Computed values

| compound | space group | functional | electronic density of states near the Fermi level (within about 0.4 eV) [states/eV per atom] |
|---|---|---|---|
| orthorhombic intermetallic Pt₅Ru | Cmmm | DFT (PBEsol) | 1.441 |
| cubic barium tantalum oxide (BaTaO₃) | Pm3̄m | DFT-LDA | 0.234 |